KY2CuO4 (P-3m1) was studied in r2SCAN, where its theoretical E_gap equals 3.01 eV.